HSE06 run on hexagonal H3O3Y (space group P63/m, no. 176), (0001) face, 7.0 Å film finished: computed lowest direct band-gap energy E_dir = 5.596 eV
PBEsol run on rhombohedral CdInPS (space group R3m, no. 160), (11-20) face, 8.3 Å film finished: electron affinity = 4.12 eV
r2SCAN run on orthorhombic Ca2Ir3P4Rh (space group C222, no. 21), S_{P} center (site 1 of 3), 1 in 12 finished: density of states N(E) averaged over approximately E_F ± 0.4 eV = 0.408 states/eV per atom
PBEsol+DMFT run on hexagonal AuC2Cr4Ga (space group P-6m2, no. 187), Ga_{Cr}^0 center (site 1 of 2), 32-atom cell finished: largest local d moment surviving at long times in the paramagnet = 0.864 Bohr magnetons, maximum equal-time d-shell moment = 2.139 Bohr magnetons
PBEsol run on tetragonal MnSiTa4 (space group P4/mcc, no. 124), (1 0 1) face, 5.8 Å film finished: density of states N(E) averaged over approximately E_F ± 0.2 eV = 1.082 states/eV per atom
r2SCAN run on hexagonal Au6CaLa2 (space group P6/mmm, no. 191) finished: atomic volume = 23.9 Å3/atom
SCAN+rVV10 run on tetragonal silver indium disulfide, Rh_{Ag} center, 25% Rh finished: net spin magnetization integrated over the cell = 2.029 Bohr magnetons, largest local magnetic moment (spin contribution) = 1.413 Bohr magnetons
r2SCAN run on Zr2Nb2C3 (space group R-3m), (11-20) surface, 6.4 Å film finished: work function = 3.22 eV
r2SCAN run on cubic Al12Ni (space group Im-3, no. 204) finished: atomic volume = 15.9 Å3/atom
SOGGA run on zirconium(I) chloride (ZrCl), Vac_{Cl}^0 center in a sheet, 36-atom cell, Zr-rich (remark: doubtful: it includes the strain energy of another functional's geometry) finished: formation energy E_f = 1.11 eV
PBEsol run on monoclinic Mg3N4SnSr (space group Cm, no. 8), Vac_{Mg}^0 center (site 3 of 3), 27-atom cell, from the pure elements finished: formation energy E_f = 5.83 eV
AM05 run on orthorhombic PtSrZn (space group Pnma, no. 62), (0 1 0) face, 6.7 Å film finished: computed energy band gap = 0.00 eV
r2SCAN run on Ti6RuAlC4 (space group P-6m2), neutral C vacancy (site 2 of 2), 48-atom cell, from the pure elements finished: formation energy E_f = 1.99 eV
PBEsol run on tetragonal La4Mg3Sc (space group P4/mmm, no. 123), (1 1 0) face, 13.7 Å film (remark: doubtful: the cells may differ in a second way, such as a distortion that only some of them made, so their differences needn't come from the stated change) finished: work function = 3.15 eV
PET-OMat-S (machine-learned potential) run on triclinic Ba3La4N4Se4Sr (space group P1, no. 1) finished: Hill shear modulus = 17.62 GPa, aggregate Young's modulus Y (VRH) = 45.85 GPa, highest Γ-point phonon frequency of the simulation cell = 515.0 1/cm, formation energy referenced to the Pca21 phases of BaLaNSe and SrLaNSe = 6.825 meV/atom, Voigt-Reuss-Hill Poisson ratio ν_VRH = 0.301, longitudinal sound speed in the polycrystalline material = 3.546 km s⁻¹
HSE06 run on tetragonal BiS4Sr3 (space group I4/mmm, no. 139) finished: density of states N(E) averaged over approximately E_F ± 0.4 eV = 0.124 states/eV per atom